Computed values

- Sc3ZnAl2 in P4/mmm, (110) facet, 9.3 Å thick film: vdW-DF3-opt2 (remark: doubtful: the cells may differ in a second way, such as a distortion that only some of them made, so their differences needn't come from the stated change) work function Φ 3.92 eV
- Nb2WS6 in C2/m, atomically thin sheet, layer count 2: HSE06+D3(BJ) work function Φ 5.74 eV
- Ca2Ir2In in P4/mbm, (100) facet, 10.3 Å thick film: HSE12s work function Φ 2.82 eV
- ZrAuGa in P63mc, (11-20) facet, 4.4 Å thick film: optPBE-vdW work function Φ 4.63 eV
- TaNbW6 in Imm2, (100) surface, 7.9 Å film: r2SCAN work function Φ 4.16 eV
- Ir2Ni5Ga in Fmmm, (110) surface, 6.3 Å film: HSE12s (remark: doubtful) work function Φ 4.54 eV
- ScRuIn in I4mm, (110) facet, 7.1 Å thick film: r2SCAN+D3(BJ) work function Φ 4.17 eV
- Ta2Ni3Zn in P63/mmc, (10-10) facet, 4.2 Å thick film: PBEsol work function Φ 4.27 eV
- Ba2AgIn2 in C2/m, (010) surface, 10.4 Å film: PBEsol work function Φ 2.89 eV
- NbSn3S8 in P2/m, atomically thin sheet, thickness 1 layer: LDA work function Φ 5.93 eV
- HfTiN in P3m1, (11-20) facet, 9.3 Å thick film: HSEsol work function Φ 3.15 eV
- Zr2InN, (11-20)-oriented slab, around 10 Å in thickness, indices relative to the ordered structure's axes, outermost In exchanged for Bi: HSE06 work function Φ 3.29 eV
- AuIn in P63/mmc, (10-10) facet, 14.9 Å thick film: optB86b-vdW work function Φ 4.10 eV
- Ru2CoNi2Al5 in P4mm, (110) facet, 8.3 Å thick film: r2SCAN+rVV10 work function Φ 4.95 eV
- TiNb2Ga2, (100)-oriented slab, around 14 Å in thickness, indices relative to the ordered structure's axes, outermost Ga exchanged for Ge: HSE06 (remark: doubtful) work function Φ 4.16 eV
- Rh2Sn in Pnma, (001) facet, 12.0 Å thick film: SOGGA work function Φ 4.55 eV
- Rh3CuZn2 in Cmmm, (010) facet, 12.6 Å thick film: r2SCAN work function Φ 4.93 eV
- SrMg2InSn in I4mm, (100) facet, 7.0 Å thick film: r2SCAN+SOC work function Φ 3.55 eV
- MgRh4Ge6 in I-42m, (001) facet, 9.0 Å thick film: HSE06 work function Φ 5.03 eV
- Ba5AgZn4 in P4/mmm, (110) facet, 5.7 Å thick film: r2SCAN work function Φ 2.38 eV
- Ca6AgGa5 in Cmmm, (010) facet, 15.3 Å thick film: LDA (remark: doubtful: the cells may differ in a second way, such as a distortion that only some of them made, so their differences needn't come from the stated change) work function Φ 3.27 eV
- La3NiSn in P63/mmc, (10-10) facet, 19.2 Å thick film: LDA work function Φ 3.25 eV
- MoCu5 in P4/mmm, (110) surface, 5.4 Å film: HSE12s work function Φ 4.26 eV
- V2IrTe6 in C2/m, (010) facet, 7.9 Å thick film: HSE06 work function Φ 4.85 eV
- Ni3InBi in P-6m2, (11-20) facet, 8.5 Å thick film: PBEsol work function Φ 4.43 eV
- CoPtNiAl in R3m, (11-20) facet, 4.0 Å thick film: HSE06 (remark: doubtful) work function Φ 4.55 eV
- Cu2InSeS2 in Cc, (010) facet, 11.6 Å thick film: HSE06 work function Φ 5.99 eV
- Hf3P in I-4, (100) facet, 10.6 Å thick film: r2SCAN+SOC work function Φ 3.45 eV
- ordered Sn0.25Ge0.75 in R-3, (11-20) facet, 10.3 Å thick film: HSE06 work function Φ 4.65 eV
- Ge2Bi2Se5, Br_Se (next to 3 Bi) in a sheet, Br doping level: 5%: HSE06 (remark: doubtful: the cells may differ in a second way, such as a distortion that only some of them made, so their differences needn't come from the stated change) work function Φ 4.18 eV
- MnRuSe2 in P-4m2, atomically thin sheet, layer count 4: LDA work function Φ 4.51 eV
- Mg2HfPt3 in P-3m1, (10-10) facet, 11.8 Å thick film: HSE06 work function Φ 3.75 eV